a-InGaZnO$_{4}$, O atom (bonded to 2 Ga and 2 Zn; to 1 Ga and 2 Zn without the defect; 2.93 Å from the defect) at an O vacancy (charge +2; the missing O was bonded to 2 Ga and 1 Zn; nearest metals Zn at 1.8 Å, Ga at 2.2 Å, Ga at 2.3 Å, Zn at 2.9 Å and Zn at 3.4 Å) by DFT-r2SCAN (remark: not checked against measurements; a learned potential made the glass; without the cell's charged background, about 0.2 eV higher per unit of positive charge; with the core hole its sign may differ) → initial-state ΔBE(O 1s) vs. the O mean in the defect-free film 0.32 eV, initial-state O 1s core-level binding energy shift relative to the same atom in the defect-free structure -0.05 eV
bare Ru(0001) surface, reaction PhPO3H2 → C6H6O3P* + H* (by O-H scission; PhPO3H2 = phenylphosphonic acid), 10 Pa gas pressure, 1.01 nm² cell by transition-state theory on rev-vdW-DF2//r2SCAN+rVV10 (remark: this method missed its lab check on sticking probabilities) → Arrhenius parameter E$_{a}$ for the rate constant from the adsorbed state at 250 °C 0.10 eV, log k (base 10, k in s⁻¹) for the surface reaction from the adsorbed state at 250 °C 11.7, log10(k$_{rev}$/s⁻¹) at 250 °C 0.9, log10 of the reactive sticking coefficient at 250 °C 0.0
O vacancy with added 2 H near the interface of orthorhombic Hf0.5Zr0.5O2(100) on amorphous SiO2, 0.3 Å from interface 1, on the orthorhombic Hf$_{0.5}$Zr$_{0.5}$O$_{2}$ side by DFT-HSE06 (remark: one site in one model; the passivant doesn't stay bonded at the defect; not checked against measurements) → binding energy (positive if bound) relative to 2 free H atoms (Fermi level at the VBM of orthorhombic Hf0.5Zr0.5O2) 10.55 eV, binding energy (positive if bound) relative to 2 free H atoms (Fermi level at mid-gap of orthorhombic Hf0.5Zr0.5O2) 4.98 eV
amorphous oxide with a metal composition of In:Ga:Zn = 4:2:3, O atom (bonded to 1 Ga and 3 Zn; 3.22 Å from the defect) at an O vacancy holding one H (charge +1; as H on metal; the missing O was bonded to 3 In; nearest metals In at 2.0 Å, In at 2.5 Å, Zn at 2.8 Å, In at 2.9 Å and In at 3.3 Å) by DFT-r2SCAN (remark: such values missed their lab check; a learned potential made the glass) → ¹⁷O quadrupolar coupling constant C_Q -3.70 MHz, quadrupole asymmetry parameter η 0.63
orthorhombic titanium disilicide [Fddd, No. 70], randomly distributed C interstitials, defect-to-lattice-site ratio 2.9:100 by r2SCAN on PBEsol geometries → approximate relative contribution of titanium to the PDOS at E$_{F}$ 82 %, approximate relative contribution of silicon to the PDOS at E$_{F}$ 17 %, approximate relative contribution of carbon to the PDOS at E$_{F}$ 1 %
Si(100)-(2×1), with one F on each dimer atom, etch step (*Si)2(*SiF)SiF + H2O(g) → (*Si)2SiF(OH) + *SiHF (H2O breaking the Si-Si dimer bond), 1.18 nm² cell by rev-vdW-DF2//r2SCAN+rVV10 (remark: not checked against measurements) → binding energy of the reactant to the surface (negative if bound) -0.45 eV, product energy relative to the separated reactants -1.16 eV
beta-Ga2O3 [C2/m], Zn on Ga's site, tetrahedral Ga site, charge -1, no free-carrier scattering, 1e20 defects/cm³ by PBEsol (partly with r2SCAN force constants) + T-matrix and Boltzmann transport (remark: the same calculation in r2SCAN missed its lab check on dopants that give free carriers; the longest shear waves are probably too slow) → mean phonon-defect scattering rate at 1 THz (mass perturbation only) 0.00036 ns⁻¹
dissociation of adsorbed MoOCl$_{4}$ into MoCl$_{4}$* and O* on Si-terminated Mo$_{3}$Si(110) by rev-vdW-DF2 (remark: this method missed its lab check) → forward barrier E$_{a}$,fwd, referenced to the adsorbed reactant 0.47 eV, transition-state level on the energy profile, with the gas-phase reactant as zero -3.01 eV
α-quartz SiO$_{2}$(0001) slab with 0.7 HBr adsorbed per nm² of its initially bare, Si–O–Si-bridged face, surface area of 1.44 nm² per cell by r2SCAN+rVV10 (remark: a rebuilt layer, which a real surface needn't reach) → mean Bader charge before modification of surface O bonded to 1 H of the added atoms -1.68 e, avg. Bader partial charge, surface O carrying 1 added H, after modification -1.49 e, pre-modification average O–Si back-bond distance (bonds that remain unbroken) at surface O sites that bind 1 added H 1.623 Å, mean interatomic distance along intact O–Si back bonds in the modified surface, for surface O binding 1 added H 1.600 Å
otherwise H-saturated Si(001)(2×1), reaction SiH3Cl(g) → SiH3* + Cl* (dissociative adsorption; SiH3 goes to the Ge atom and Cl to the Si atom) at neighbouring atoms of two dimers in one row (bare Si and bare Ge), A = 2.36 nm² per surface cell by HSE06-D3(BJ)//r2SCAN+rVV10 (remark: not checked against measurements) → binding energy before reaction (negative if bound) -0.66 eV, reaction energy from separated reactants to product -2.56 eV
cubic boron nitride, carbon replacing boron, charge-neutral paramagnetic centers with 1 unpaired electron, N$_{def}$ = 1×10^20 cm^-3 by PBEsol (partly with r2SCAN force constants) + T-matrix and Boltzmann transport (remark: the same calculation in r2SCAN missed its lab check; leaves out scattering by the defect's spin or reorientation) → reduction in lattice thermal conductivity at room temperature 28 %, additional thermal resistivity at room temperature 0.45 m K/kW
the aqueous cleavage of the Si-O bond of Si(CH3)2-O in the ring Si(CH3)2O(SiH2O)2 (a cluster model of a low-k organosilicate) by OH⁻, 3 further explicit waters, etchant at 1 mol/L, associative path by ωB97M-V/C-PCM//B3LYP-D4 (remark: this method missed its lab check) → maximum Gibbs energy rise from the reactants or any minimum to a later transition state at 25 °C 59.2 kJ mol⁻¹, log10 of the Eyring rate constant per bond (s⁻¹) at 25 °C and 1 M etchant 2.4
gas-phase reaction Al2(CH3)6 → 2 Al(CH3)3 by optB88-vdW//PBE0-D3(BJ) (remark: not checked against measurements) → ΔH_298 of dissociation 79.2 kJ mol⁻¹
gas-phase reaction Pt(CH3)3Cp → Pt(CH3)2 + cyclo[CH(CH3)CHCHCHCH] by r2SCAN+rVV10//PBE0-D3(BJ) (remark: not checked against measurements) → heat of reaction, ΔH, at 298 K 153.7 kJ mol⁻¹
reaction of the F⁻ anion with the silicon nitride model compound Si(NHSiH$_{3}$)$_{2}$(NH$_{2}$)-NH$_{2}$ to break the Si–N bond under aqueous conditions, 3 added explicit waters, c(etchant) = 1 mol/L, along the associative path by ωB97M-V/SMD//B3LYP-D4 (remark: this method missed its lab check; ωB97M-V's Si-N barriers are far below those from measured etch rates) → gas-phase electronic term ΔE‡_gas of the Gibbs energy of activation at 25 °C -44.1 kJ mol⁻¹, implicit solvation contribution to the free energy barrier at 25 °C 36.3 kJ mol⁻¹, zero-point correction to the Gibbs free energy barrier at 25 °C 8.2 kJ mol⁻¹, finite-temperature enthalpy correction to the Gibbs free energy barrier (without ZPVE) at 25 °C -2.7 kJ mol⁻¹, entropic contribution (−TΔS‡) to the Gibbs free energy of activation at 25 °C 61.2 kJ mol⁻¹
RhBr$_{2}$ + Cl channel of gas-phase RhClBr$_{2}$ dissociation by r2SCAN-D4//ωB97X-D3(BJ) (remark: not checked against measurements; a ground state's spin is unsure) → D_0 2.42 eV